Computed values

Calculations on the Zn + Br system (two neutral atoms in free space) (zero of energy at infinitely separated atoms, lowest electronic state obtained) with scalar-relativistic Hartree-Fock (remark: not checked against measurements) yield a two-body interaction energy at 1.2 Å separation of 45.06 eV, a two-body interaction energy at 1.3 Å separation of 29.08 eV, a two-body interaction energy at 1.4 Å separation of 18.51 eV, a two-body interaction energy at 1.5 Å separation of 11.43 eV, a two-body interaction energy at 1.6 Å separation of 6.673 eV and a two-body interaction energy at 1.8 Å separation of 1.405 eV.
With LDA on r²SCAN geometries, we obtain for the inversion domain boundary of the type IDB* on (11-20) in BeO (P63mc) (remark: not checked against measurements) a fault energy per unit area of 286 mJ/m².
With HSE06 on r²SCAN geometries (VASP), we obtain for B_Si at the ESF on the (111) plane in silicon (Si) (Fd3̄m) (in the q = -1 charge state) (remark: not checked against measurements) a segregation energy at the site closest to the fault plane (negative = bound) of 0.010 eV and a ΔE_seg (most favorable site near the fault, negative = segregation favored) of 0.008 eV.
With PBE0-D3(BJ), we obtain for gaseous AlCl2(SMe) a R(Al-Cl), central atom-ligand of 2.077 Å, a R(Al-S), central atom-ligand of 2.150 Å, a q_IAO of the central Al of 0.93 e and a Q_Bader of the central Al of 2.34 e.
Calculations on the Ru(CH₂CHCHCH₂)(CO)₃/O₃ thermal ALD process for Ru on Ru(0001) (doses: 10 Pa for 2 s then 100 Pa for 10 s, with 5 s purges) with a mean-field microkinetic model on r²SCAN+rVV10//rev-vdW-DF2 (worse than guessing on published processes) (remark: this model missed its lab check; the precursor already loosens a ligand as it lands; the model has no sink for the precursor's carbon, so any that stays limits growth) yield a minimum temperature of the ALD window, scanned from 50 to 400 °C of 125 °C.
Calculations on a Ti atom (bonded to 4 I, and to 2 Ru and 2 Al of the surface) of intact adsorbed TiI4 on clean RuAl(110) surface (surface coverage 1.00 nm⁻²) with RPBE ΔSCF on r²SCAN+rVV10 geometries (remark: its lab check passed, but had no case like this; partly dissociated, with a bond stretched by over 18%; its calibration, in a metal, may not carry over; at best metastable, as a reacted form is lower; less sure for a transition metal in a compound) yield a Ti 2p3/2 core-level binding energy relative to EF (calibrated against one experimental peak) of 454.35 eV.
With r²SCAN-D4/SMD//B3LYP-D4, we obtain for Si–O bond cleavage in Si(OH)₃-OSi(OH)₃ (a cluster model of SiO₂) by HF₂⁻ in aqueous solution (associative attack at 1 molar etchant, with 3 more water molecules included explicitly) (remark: this method missed its lab check) an activation free energy at 25 °C (largest rise from the reactants or any earlier minimum) of 45.5 kJ mol⁻¹ and a log10 of the Eyring rate constant per bond (s⁻¹) at 25 °C and 1 M etchant of 4.8.
With optB88-vdW//PBE0-D3(BJ), we obtain for the gas-phase reaction Al(iPr-amd)I2 → AlHI2 + CH3CH(CH3)NC(CH3)NC(CH3)CH3 (iPr-amd: N,N'-diisopropylacetamidinate) (remark: the same calculation in ωB97M-V missed its lab check on main-group barriers; the saddle lies below the separated products; a bond opens before this saddle, over an unknown barrier) an enthalpy barrier at 298 K for one step of 160.9 kJ mol⁻¹.
Calculations on one Mo atom on free-standing graphene with a six-atom hole (one ring) whose 6 rim atoms each carry one F with RPBE on r²SCAN+rVV10 geometries (remark: the same calculation in r2SCAN+rVV10 missed its lab check; the highest hop lies on one face, not in the crossing) yield a saddle-point energy for passing through, measured from the free-atom limit of 0.70 eV and an energy at the through-sheet saddle point with respect to an adatom on the defect-free sheet of 0.52 eV.
Calculations on Si(NHSiH₃)₂(NH₂)-NH₂(aq) (initial state, bond at the dash not yet attacked) with B3LYP-D4/C-PCM yield a length of the Si–N bond to the leaving group of 1.723 Å.
Calculations on an O vacancy with 2 N in place of 2 O beside it near the interface of amorphous HfO2 on amorphous InGaZn4O7 (0.6 Å into the amorphous InGaZn4O7 from interface 1) with DFT (r2SCAN) (remark: one site in one model; a metastable level in HSE06; the glass itself may hold the carrier; a nearby site is lower; a lower state of another sort isn't counted; includes a wider rearrangement of the stack; an unsure charge correction; the same calculation in HSE06 missed its lab check) yield a (+4/+3) charge transition level above the VBM of amorphous InGaZn₄O₇ of 0.44 eV.
Calculations on the N + Ba system (two neutral atoms in free space) (zero of energy at infinitely separated atoms, lowest electronic state obtained) with scalar-relativistic MP2 (remark: not checked against measurements; less sure, as one determinant describes the pair poorly) yield a two-body interaction energy at 0.3 Å separation of 2917.6 eV.
With PBEsol on HSE06 geometries, we obtain for the complex formed by interstitial H and substitutional Mg on the Si site in 4H-silicon carbide (4H polytype, charge 0, spin 1/2, on the quasi-cubic site of Si, about C1 symmetry, nucleus: Mg with 1 H at 1.75 Å and 5 C at 2.00 to 2.60 Å, part of the defect, 2.07 Å from the atom with the most spin) (remark: the sign means little, as η is near 1) a ²⁵Mg nuclear quadrupole coupling constant of -20.0 MHz.
Calculations on the Mg + Br system (two neutral atoms in free space) (energy: CM frame, scattering: classical, potential: repulsive part, state: lowest found) with scalar-relativistic PBE0 (remark: not checked against measurements; the basis may hold a barely bound electron too tightly) yield a cross section for momentum transfer at an energy of 300 eV of 1.88 Å², a cross section for momentum transfer at an energy of 1000 eV of 0.931 Å² and a cross section for momentum transfer at an energy of 3000 eV of 0.423 Å².
Calculations on the Ne + In system (two neutral atoms in free space) (zero of energy at infinitely separated atoms, lowest electronic state obtained) with scalar-relativistic ωB97M-V (remark: not checked against measurements) yield a two-body interaction energy at 0.2 Å separation of 8997.4 eV, a two-body interaction energy at 0.25 Å separation of 5534.5 eV, a two-body interaction energy at 0.3 Å separation of 3636.8 eV, a two-body interaction energy at 0.35 Å separation of 2531.2 eV, a two-body interaction energy at 0.4 Å separation of 1823.8 eV and a two-body interaction energy at 0.45 Å separation of 1325.9 eV.
With r²SCAN ΔSCF on r²SCAN+rVV10 geometries, we obtain for a Cl atom (in Cl3MoO; bonded to Mo; Cl-Mo 2.25 Å) of reacted MoOCl4 (split into Cl3MoO (on O and Ti) and Cl (on Ti)) on clean (101)-oriented anatase-type TiO₂ surface (surface coverage 0.86 nm⁻²) (remark: not checked against measurements; other products may be lower) a Cl 2p3/2 core-level shift with respect to Mo-bound Cl in gaseous MoOCl₄ of -1.40 eV, an initial-state contribution to the Cl 2p3/2 core-level shift relative to Cl bonded to Mo in gas-phase MoOCl₄ of -0.11 eV and a Cl 2p3/2 BE shift due to final-state effects, referenced to Cl bound to Mo in MoOCl₄ vapor of -1.29 eV.